Calculated properties

formula, symmetry, case, functional, remark, result
cubic Ag, #225, Rh replacing Ag at the coherent twin interface with (111) twin plane, r2SCAN, not checked against measurements, "ΔE_seg (site adjacent to the fault plane, nearest position, negative = segregation favored) 0.027 eV; segregation energy at the lowest-energy site near the fault (negative = bound) 0.016 eV"
hexagonal Si, #194, "interstitial H at the I3 (T2) stacking fault on (0001), charge +1", r2SCAN, not checked against measurements, "ΔE_seg (most stable site in or adjacent to the fault, < 0 if bound) -0.022 eV"
Ni substituting for one Si atom at a depth of 3.0 Å in Co/Si-terminated CoSi(100), -, -, RPBE on rescaled rev-vdW-DF2 geometries, the same calculation in rev-vdW-DF2 missed its lab check on pure metals, ΔE_seg (this site minus the equivalent site at 4.4 Å depth) -0.01 eV
ZnO, P63mc, "Li on Zn's site at the inversion domain boundary of the type IDB* on (10-10), charge -1", HSE06 on r2SCAN geometries, not checked against measurements, "ΔE_seg (site adjacent to the fault plane, nearest position, negative = segregation favored) -0.068 eV"
cubic GaP, #216, "Si replacing Ga at the coherent twin interface with (111) twin plane, a rotation twin, charge +1", r2SCAN (VASP), not checked against measurements; uncertain by about 0.005 eV from the potential step across the fault, "dopant segregation energy at the site closest to the fault plane, taken from the side of the polar fault with the lower dopant energy, negative values meaning segregation is favored 0.014 eV; minimum segregation energy over sites near the planar fault, for the side of the polar fault on which the defect has the lower energy, negative if bound to the fault -0.013 eV"
cubic GaSb, #216, "interstitial hydrogen at a (110) antiphase domain boundary, charge +1", PBEsol on r2SCAN geometries, not checked against measurements, "E_seg at the most favorable fault site, negative for attraction to the fault -0.563 eV"
cubic Ru, #225, Ru-site Se at the (111) ISF, RPBE on rescaled r2SCAN geometries (VASP), not checked against measurements; the reference site may not be converged, "ΔE_seg (site adjacent to the fault plane, nearest position, negative = segregation favored) 0.615 eV; segregation energy at the lowest-energy site near the fault (negative = bound) -0.016 eV"
cubic Pt, #225, substitutional Mo on the Pt site at the maximum of the generalized stacking fault energy (GSFE) curve for 1/6[11-2] slip on the (111) plane, RPBE on r2SCAN geometries, not checked against measurements; the reference site may not be converged, "ΔE_seg (site adjacent to the fault plane, nearest position, negative = segregation favored) -0.028 eV; segregation energy at the lowest-energy site near the fault (negative = bound) -0.042 eV"